Computed values

## monoclinic InGa3P3As (Cm), neutral P vacancy (site 1 of 4), 32-atom cell
r²SCAN results
average nearest-neighbor outward relaxation at the defect site: -0.135 angstrom
largest atomic shift in the host crystal: 0.446 angstrom

## orthorhombic radium strontium sulfide RaSr3S4 (Cmmm), neutral Ra vacancy, 32-atom cell
r²SCAN results
average nearest-neighbor outward relaxation at the defect site: 0.081 angstrom
largest atomic shift in the host crystal: 0.111 angstrom

## tetragonal InAl2NAs2 (I-4m2), neutral As vacancy, 30-atom cell
r²SCAN results
average nearest-neighbor outward relaxation at the defect site: -0.221 angstrom
largest atomic shift in the host crystal: 0.518 angstrom

## monoclinic yttrium copper selenide Y2CuSe (P21/m), neutral Se vacancy, 32-atom cell
r²SCAN results
average nearest-neighbor outward relaxation at the defect site: -0.048 angstrom
largest atomic shift in the host crystal: 0.077 angstrom

## tetragonal Y3Fe4Ga4 intermetallic (I-42m), neutral antisite Ga on the Fe sublattice, 33-atom cell
r²SCAN results
average nearest-neighbor outward relaxation at the defect site: 0.068 angstrom
largest atomic shift in the host crystal: 0.252 angstrom

## Mg3TiTa3N8 (R-3m), neutral Ta-on-Mg antisite, 30-atom cell
r²SCAN results
average nearest-neighbor outward relaxation at the defect site: -0.069 angstrom
largest atomic shift in the host crystal: 0.113 angstrom

## orthorhombic Ru2Co3NiAl6 intermetallic (Pmmm), neutral Al vacancy (next to 6 Al, 4 Co and 4 Ru), 24-atom cell
r²SCAN results
average nearest-neighbor outward relaxation at the defect site: -0.026 angstrom
largest atomic shift in the host crystal: 0.065 angstrom

## orthorhombic Cu2ZnGeS2Te2 (Fmm2), neutral Ge vacancy, 32-atom cell
r²SCAN results
average nearest-neighbor outward relaxation at the defect site: -0.074 angstrom
largest atomic shift in the host crystal: 0.342 angstrom

## orthorhombic YSc2Cu intermetallic (Cmcm), neutral antisite Cu on the Sc sublattice, 32-atom cell
r²SCAN results
remark: doubtful: the result may have an error that comes from the set-up or the analysis
average nearest-neighbor outward relaxation at the defect site: -0.076 angstrom

## tetragonal gadolinium nickel oxide GdNi2O4 (I41/a), neutral antisite Ni on the Gd sublattice, 28-atom cell
GGA-PBEsol results
average nearest-neighbor outward relaxation at the defect site: -0.099 angstrom
largest atomic shift in the host crystal: 0.292 angstrom

## tetragonal Hf5Rh4Cu intermetallic (P4/mmm), neutral Cu vacancy, 40-atom cell
r²SCAN results
average nearest-neighbor outward relaxation at the defect site: -0.037 angstrom
largest atomic shift in the host crystal: 0.082 angstrom

## tetragonal lanthanum zinc gallium germanide LaZn2GaGe (P4/nmm), neutral antisite Ge on the Ga sublattice, 40-atom cell
r²SCAN results
average nearest-neighbor outward relaxation at the defect site: 0.019 angstrom
largest atomic shift in the host crystal: 0.038 angstrom

## Rh2CuAl8 (C2/m), neutral Rh vacancy, 33-atom cell
r²SCAN results
average nearest-neighbor outward relaxation at the defect site: 0.092 angstrom
largest atomic shift in the host crystal: 0.410 angstrom

## tetragonal TbFe4Al8 intermetallic (I4/mmm), neutral antisite Al on the Fe sublattice, 26-atom cell
GGA-PBEsol results
average nearest-neighbor outward relaxation at the defect site: 0.074 angstrom
largest atomic shift in the host crystal: 0.126 angstrom

## cubic scandium rhodium boride Sc2Rh6B (Fm-3m), neutral B vacancy, 36-atom cell
r²SCAN results
average nearest-neighbor outward relaxation at the defect site: -0.095 angstrom
largest atomic shift in the host crystal: 0.095 angstrom

## rhombohedral Ta2W3S9Se (R3m), neutral S vacancy (site 7 of 9), 45-atom cell
r2SCAN+rVV10 results
average nearest-neighbor outward relaxation at the defect site: 0.202 angstrom
largest atomic shift in the host crystal: 0.458 angstrom